IrSn (P-3m1), Co substituting for Ir, 1 in 18 by PBEsol => substitutional energy 0.38 eV
Cl5Cs2NbSe (I4mm), S_{Se}, 1 out of 4 by PBEsol => substitutional energy -0.40 eV
Ba2LaO6Ta (R-3), Lu_{Ba}, 1 out of 8 by PBEsol => substitutional energy 1.39 eV
HfN4Ti5Zr2 (Pmm2), Nb_{Ti} (site 4 of 4), 1 out of 15 by PET-OMAD-S (machine-learned potential) => substitutional energy 0.57 eV
In5Rh (Pmma), Tl_{In} (site 2 of 4), 1 out of 20 by MS-B86bl (remark: doubtful: it includes the strain energy of another functional's geometry) => substitutional energy 0.13 eV
Ag7SrZn5 (C2), Cd_{Zn} (next to 6 Ag and 4 Zn), 1 out of 10 by SevenNet-l3i5 (machine-learned potential) => substitutional energy 0.09 eV
C15 NbCr2 (Fd-3m), Sc substituting for Nb, 1 in 8 by vdW-DF-cx (remark: doubtful: it includes the strain energy of another functional's geometry) => substitutional energy 0.05 eV
CaCu3 (R-3m), Cd substituting for Ca, 1 in 8 by SCAN+rVV10 (remark: doubtful: it includes the strain energy of another functional's geometry) => substitutional energy 1.33 eV
AlVO4 (F-43m), Ge substituting for Al, 1 in 8 by r2SCAN+rVV10 => substitutional energy 5.31 eV
Nb3S5 (P1), Ta substituting for Nb (site 3 of 6), 1 in 12 by PET-MAD-S 1.6 (machine-learned potential) => substitutional energy 0.18 eV
BW2 (I4/mcm), Bi_{W}, 1 out of 16 by PBEsol => substitutional energy 5.08 eV
La2O (P4/mmm), N substituting for O, 1 in 8 by PBEsol => substitutional energy 3.01 eV